DFT results

| Formula | Space group | Case | Method | Remark | Net magnetic moment [μB/atom] |
|---|---|---|---|---|---|
| CoNb | #221 | - | DFT-LDA | - | 0.7 |
| IrMn | #123 | ε_biax = +0.5% in the (001) plane | LDA (VWN) | - | 0.0 |
| MnAl4 | #87 | - | PBEsol+SOC | - | 0.3 |
| HMnOI | #26 | -3% (010) biaxial strain, out-of-plane dimension fixed | GGA-PBEsol | - | 0.0 |
| C8H32B6CrO2 | P21/c | - | DD-PBE0 | not the ground state; doubtful: the run may have ended in a false, metastable or unconverged electronic or spin state | 0.0 |
| VO2 | #42 | using the TaO2 cell parameters | LDA+U | - | 0.3 |
| CaEuFe4Si4 | #65 | ε_biax = -1% in the (010) plane | HSE | - | 1.8 |
| MnAu4Mg3 | #139 | +2.25% (001) biaxial strain, out-of-plane dimension fixed | MS-PBEl | - | 0.5 |